DFT results

Crystal	Symmetry	System	Functional	Remark	Result
anatase O<sub>2</sub>Ti	-	interstitial F (F<sub>i</sub>) diffusion, path: the lowest for long-range travel within one plane, charge +1	HSE06 hybrid DFT	not checked against measurements	E<sub>m</sub> 2.96 eV
free-standing WSi<sub>2</sub>N<sub>4</sub> monolayer with Sn at the Si site	-	-	rev-vdW-DF2	not checked against measurements	formation energy when neutral (from α-Sn and diamond-structure Si) 3.68 eV
rhombohedral GaInO<sub>4</sub>Zn	R3m	substitutional Ge impurity at the In site (GeIn), in the growth that favours it most, with chemical potentials relative to the elements of 0 eV for Ge and -0.34 eV for In	r²SCAN with HSE06 band edges	not checked against measurements	formation energy in the +1 charge state with the Fermi level at the valence band maximum -2.10 eV; defect formation energy E^f for a mid-gap Fermi level -0.59 eV
polar orthorhombic (Pca21) Hf0.5Zr0.5O2 with Ba on 3.12% of the cation sites and compensating vacancies on 1.56% of the O sites	-	stress-free, one quasi-random Zr16Hf15BaO63 cell, single domain, axis 1 the long one and 3 along the polarization as counted from fluorite	r2SCAN meta-GGA	not checked against measurements	elastic constant C<sub>44</sub> 88 GPa; elastic constant C<sub>55</sub> 81 GPa; elastic constant C<sub>66</sub> 115 GPa
reaction Ti(N(CH3)2)2Cl2* → Ti(N(CH3)2)Cl2* + N(CH3)2* on N/Ti-terminated TiN(100)	-	-	rev-vdW-DF2	-	stretched Ti-N bond length in the TS geometry (bond breaking) 3.59 angstrom; magnitude of the imaginary frequency at the transition state in the rigid-slab approximation 94 cm⁻¹; Q<sub>ads</sub>^TS (Bader, net) -0.85 e; ΔZPE‡ (forward) -0.06 eV
gas-phase dissociation Si(nPr)Cl3 → Si(nPr)Cl2 + Cl	-	-	r²SCAN-D4//ωB97X-D3(BJ)	not checked against measurements	energy required to break the bond at T = 0 K 4.68 eV
amorphous HfF4	-	top Hf atom (originally bonded to 6 F) carrying 1 py (py = pyridine), 1.39 nm² cell	r²SCAN+rVV10	one site of one small amorphous model	Bader charge of the Hf atom 2.87 e; net Bader charge of all ligands 0.16 e; outward shift of the Hf atom 0.01 angstrom; bond length from the Hf atom to its nearest bonded surface atom 2.10 angstrom; number of bonds still linking the Hf atom to the surface 4
bare C54-TiSi<sub>2</sub>(001) surface relative to amorphous HfO<sub>2</sub> (OH density 6.7 nm⁻²)	-	initial uptake of MoO2Cl2 after the inhibitor pyridine (100 Pa; a full layer wherever it stays), precursor at 10 Pa	transition-state theory on rev-vdW-DF2//r²SCAN+rVV10 (no better than guessing on published processes)	this method missed its lab check on sticking probabilities; first steps on ideal surfaces, not a film's selectivity; one patch of a glass that a learned potential made; the limits are for a further step that takes 1 s or no time; the slab has a lower form; this approach missed its lab check on selectivity; uptake on TiSi2(001) is rough	lower-bound log₁₀ uptake-rate ratio, TiSi<sub>2</sub>(001)/HfO<sub>2</sub>, at 250 °C -1.0; lower-bound log₁₀ uptake-rate ratio, TiSi<sub>2</sub>(001)/HfO<sub>2</sub>, at 400 °C -4.7; lower-bound log₁₀ uptake-rate ratio, TiSi<sub>2</sub>(001)/HfO<sub>2</sub>, at 550 °C -6.8; upper bound on log10(r_TiSi<sub>2</sub>(001)/r_HfO<sub>2</sub>) at 250 °C 0.0; upper bound on log10(r_TiSi<sub>2</sub>(001)/r_HfO<sub>2</sub>) at 400 °C -0.1; upper bound on log10(r_TiSi<sub>2</sub>(001)/r_HfO<sub>2</sub>) at 550 °C -0.1
polar orthorhombic (Pca21) Hf0.5Zr0.5O2 with Ga on 6.25% of the cation sites and compensating vacancies on 1.56% of the O sites	-	(001) film at +2% biaxial strain, one quasi-random Hf15Zr15Ga2O63 cell	HSE06 on r²SCAN+rVV10 geometries	not checked against measurements	calculated bandgap energy (counting any defect levels) 5.02 eV
the gas-phase ion-pair formation e⁻ + Si(O)H(OH) → SiO(OH)⁺ + H⁻ + e⁻	-	-	r²SCAN-D4//ωB97X-D3(BJ)	not checked against measurements	thermochemical threshold E<sub>th</sub>(0 K) 12.15 eV
gas-phase silylation reaction Ta(CH<sub>3</sub>)<sub>3</sub>Cl<sub>2</sub> + SiH<sub>4</sub> → Ta(SiH<sub>3</sub>)(CH<sub>3</sub>)<sub>3</sub>Cl + HCl	-	-	transition-state theory with Eckart tunneling on CCSD(T)//ωB97X-D3(BJ)	not checked against measurements; its basis overbinds saddles with such heavy atoms, so the barrier is probably too low	log10 of the bimolecular rate constant in cm³/(molecule·s) at 100 °C (high-pressure limit) -40.2; log10 of the bimolecular rate constant in cm³/(molecule·s) at 200 °C (high-pressure limit) -34.3; log10 of the bimolecular rate constant in cm³/(molecule·s) at 300 °C (high-pressure limit) -30.5; log10 of the bimolecular rate constant in cm³/(molecule·s) at 400 °C (high-pressure limit) -27.7
hydrogenated amorphous carbon (a-C:H) with 36% H (modelled as C96H54)	-	one Xe atom, at one cell's bottleneck, in a ring of 21 C atoms, centred 1.62 Å from the nearest atom of the undisturbed glass, closest contact Xe to H 2.14 Å	PBE0-D3(BJ) on r²SCAN+rVV10 geometries	not checked against measurements; the glass is a bond-switching model	permeation barrier (highest point on the lowest-barrier path through the glass, relative to the free gas) 4.03 eV; migration barrier from the lowest-energy site to the highest saddle point on the most favorable path through the glass 2.98 eV
gas-phase reaction Hf(NEt2)(OMe)3 → Hf(NHEt)(OMe)3 + C2H4	-	-	PBE0-D3(BJ)	not checked against measurements	one-step activation enthalpy at 298 K 269.0 kJ mol⁻¹; one-step entropy change on activation at 298 K and 1 bar -5 J/(mol K)
Ga-doped rutile TiO<sub>2</sub> with 2 Ga replacing Ti and 1 O vacancy per 12 formula units	-	lowest arrangement found, stress-free, space group Pmm2, the ideal rutile cell's axes a ≤ b	DFT-LDA	not checked against measurements; undoped rutile TiO2 comes out much too soft; includes local shifts around the defects	average polar displacement of Ti along a 0.007 angstrom; site-averaged Ti polar displacement δ<sub>b</sub> 0.007 angstrom; c component of the average Ti polar displacement 0.000 angstrom
HfCl4 adsorbed on fluorinated rutile SnO2(110), with 4.7 terminal F and 4.7 bridging F per nm²	-	coverage 0.78 per nm², intact	r²SCAN+rVV10	not checked against measurements; partly dissociated, with a bond stretched by over 18%; depends on the slab's thickness; a bond of the surface opens	adsorption energy, negative when adsorption is favourable -1.43 eV
amorphous In-Ga-Zn-O (In:Ga:Zn = 3:1:2)	-	In atom (neighbours O at 2.05, 2.15, 2.16 and 2.30 Å; H at 1.85 Å; nearest metal In at 3.22 Å; 1.85 Å from the defect) at an O vacancy holding two H (charge 0; as two H on metals; the missing O was bonded to 2 In, 1 Ga and 1 Zn; nearest metals In at 2.1 Å, In at 2.1 Å, Ga at 2.3 Å, Zn at 2.8 Å and Ga at 3.3 Å)	HSE06 ΔSCF on r²SCAN geometries	not checked against measurements; a learned potential made the glass; includes a lasting rearrangement of the glass	indium 3d core-level binding energy minus its mean value in the film without defects 0.11 eV
monoclinic As<sub>2</sub>Se<sub>3</sub>	C2/m	Al interstitial defect (Al<sub>i</sub>)	r²SCAN+rVV10 with HSE06 band edges	a lower state may be missing; a charge may not be stable; this method missed its lab check	ε(3+/+) − E<sub>v</sub> 0.19 eV; E<sub>c</sub> − ε(3+/+) 0.87 eV
H loss from cyclo[CCCH<sub>2</sub>CHCHCCH<sub>2</sub>CH]* to the surface, giving cyclo[CCCH<sub>2</sub>CHCHCCHCH]* + H*, on Rh(111)	-	-	rev-vdW-DF2	-	stretched C-H bond length in the TS geometry (bond breaking) 1.49 angstrom; magnitude of the imaginary frequency at the transition state in the rigid-slab approximation 876 cm⁻¹; Q<sub>ads</sub>^TS (Bader, net) -0.57 e; ΔZPE‡ (forward) -0.16 eV
diamond cubic Si	-	substitutional S dopant (SSi), net spin 1 μB at charge +1 and 0 μB at charge 0	HISS	such values missed their lab check	emission bandwidth at 0 K for electron capture by a center of charge +1 0.06 eV; emission FWHM at 0 K for hole capture in charge state 0 0.06 eV
freestanding (100)-oriented monoclinic Hf<sub>0.5</sub>Zr<sub>0.5</sub>O<sub>2</sub> (P21/c) thin film with a thickness of 6 cation layers	-	Hf and Zr in alternate planes, with 2 HF taken up on each face per 27 Å² cell	HSE06 on r²SCAN+rVV10 geometries	not checked against measurements; sensitive to the arrangement of H; the k-mesh can miss a band edge	mean ionization potential (IP) of the top and bottom surfaces 8.78 eV; average electron affinity (EA) of the top and bottom surfaces 3.25 eV; calculated bandgap energy (counting any surface states) 5.53 eV
methylated a-SiO<sub>2</sub> representing SiOCH, with surface densities of 2.8 nm⁻² for Si-CH<sub>3</sub> and 1.4 nm⁻² for OH	-	reaction iPrOH → OiPr* + H* (by O-H scission, opening one of the surface's Si-O bonds; iPrOH = isopropanol), 1.45 nm² cell	HSE06-D3(BJ)//r²SCAN+rVV10	r2SCAN+rVV10 missed its lab check on barriers; one patch of a glass that a learned potential made; the slab may have a lower form	transition-state energy relative to the adsorbed state 1.53 eV; E<sub>TS</sub> relative to the separated reactants 0.68 eV
amorphous In-Ga-Zn-O (In:Ga:Zn = 2:1:1)	-	Zn atom (bonded to 4 O at 1.92 to 2.12 Å), defect-free, quenched sample 5	LAK on r²SCAN geometries	such values missed their lab check; a learned potential made the glass	⁶⁷Zn C_Q -17.7 MHz
amorphous In-Ga-Zn-O (In:Ga:Zn = 10:1:1)	-	O atom (neighbours Zn at 1.96 Å (which has 5 O), In at 2.11 Å (6 O), In at 2.13 Å (3 O); 3.06 Å from the defect) at an O vacancy holding one H (charge -1; as H on metal; the missing O was bonded to 3 In and 1 Zn; nearest metals In at 1.7 Å, In at 2.0 Å, In at 2.3 Å, In at 3.5 Å and In at 3.9 Å)	LAK on r²SCAN geometries	such values missed their lab check; a learned potential made the glass; it may ionize in a larger cell; metals trap two of the electrons, and in HSE06 such forms are almost never as stable as charge +1	¹⁷O QCC (C_Q) 4.25 MHz; EFG asymmetry parameter η 0.86
monocation [InF(OH)(H<sub>2</sub>O)<sub>4</sub>]⁺ in water solution	-	octahedral, singlet	ωB97M-V/SMD//B3LYP-D4 with no outer waters	-	bond order between indium and fluorine from Wiberg analysis 0.45; Wiberg index for the indium–hydroxide bond 0.59; WBI_min(In–OH2) 0.26; largest In–water Wiberg bond order 0.27
Σ25 (430)[001] symmetric tilt grain boundary in bcc Mo	-	-	r²SCAN + Landauer transport	this method missed its lab check	areal resistance 0.568 fΩ m²; mean reflection coefficient for electrons 40.1 %; Landauer G/A 0.7061 ×10¹⁵ S/m²
bare Ru(0001)	-	surface Ru atom (bonded to 9 Ru, and to Al of the adsorbate; level with the adsorbate-free surface's top heavy atom; one of 2 alike) beside reacted AlHMe2 (split into CH4Al (on Ru) and CH3 (on Ru)), coverage 0.99 per nm²	r²SCAN+rVV10	other products may be lower	smallest bonded Ru–Ru distance 2.58 angstrom; Ru-Ru bond length (max) 2.81 angstrom; length of the Ru-Al bond to the adsorbed species 2.58 angstrom
a-GaZnO (Ga:Zn = 1:2)	-	O atom (bonded to 2 Ga and 2 Zn; 2.52 Å from the defect) at an O vacancy holding one H (charge -1; as H on metal; the missing O was bonded to 1 Ga and 3 Zn; nearest metals Zn at 1.5 Å, Zn at 1.6 Å, Zn at 1.8 Å, Zn at 2.0 Å and Zn at 3.3 Å)	HSE06 on r²SCAN geometries	such values missed their lab check; a learned potential made the glass; metals trap two of the electrons, and in HSE06 such forms are almost never as stable as charge +1	¹⁷O QCC (C_Q) -2.94 MHz
a-InGaO (In:Ga = 1:5)	-	O atom (neighbours Ga at 1.93 Å (which has 6 O), Ga at 1.99 Å (5 O), Ga at 2.16 Å (5 O), Ga at 2.20 Å (3 O); 2.96 Å from the defect) at an O vacancy holding one H (charge -1; as H on metal; the missing O was bonded to 1 In and 3 Ga; nearest metals Ga at 1.5 Å, Ga at 2.1 Å, Ga at 2.1 Å, In at 2.3 Å and In at 3.5 Å)	LAK on r²SCAN geometries	such values missed their lab check; a learned potential made the glass; metals trap two of the electrons, and in HSE06 such forms are almost never as stable as charge +1	¹⁷O QCC (C_Q) -3.17 MHz; EFG asymmetry parameter η 0.23
the aqueous oxidation of the Si-H bond of SiH(GeH3)2-H (a cluster model of SiGe) by HO2⁻	-	3 further explicit waters, etchant at 1 mol/L, multistep oxidation	r²SCAN-D4/SMD//B3LYP-D4	this method missed its lab check	Gibbs free energy barrier at 25 °C (largest rise from the reactants or any preceding minimum) 40.4 kJ mol⁻¹; base-10 logarithm of the per-bond Eyring rate in s⁻¹ at 25 °C and an etchant concentration of 1 mol L⁻¹ 5.7
pseudomorphic Re/Mo(110)	-	-	r²SCAN+rVV10	-	lower principal misfit strain (positive if stretched) (against its own hcp (0001)) -6.7 %; higher principal misfit strain (positive if stretched) (against its own hcp (0001)) 14.2 %; in-plane misfit strain with respect to bcc (110) of the same atomic volume (positive in tension) 2.1 %
an isolated pair of neutral H and Sb atoms	-	lowest electronic state found, relative to the separate atoms	scalar-relativistic Hartree-Fock	not checked against measurements	interatomic potential at 0.6 Å 72.22 eV; interatomic potential at 0.7 Å 44.98 eV; interatomic potential at 0.8 Å 28.34 eV; interatomic potential at 0.9 Å 17.53 eV; interatomic potential at 1 Å 10.37 eV; interatomic potential at 1.1 Å 5.662 eV
a-SiC:H with 42 at.% H (modeled as Si<sub>40</sub>C<sub>44</sub>H<sub>60</sub>)	-	reaction Si-CH3 + HCl → Si-Cl + CH4 of one molecule with one Si-CH3 bond, at one 1.88 Å bond picked for a low transition state and as typical, with the attacked Si bonded to 4 C, and the leaving C to 3 H and 1 Si at angles of 106°, 108° and 120° to the bond, at the transition state	r²SCAN+rVV10	the glass is a bond-switching model; a higher saddle may lie on the way	imaginary vibrational frequency with the remaining glass atoms frozen 366 cm⁻¹; Si(attacked)–C(leaving) distance 2.16 angstrom; internuclear distance r between the attacked silicon and the chlorine of the attacking molecule 3.57 angstrom; Cl(molecule)–H(transferred) distance 1.83 angstrom; leaving C–transferred H separation 1.23 angstrom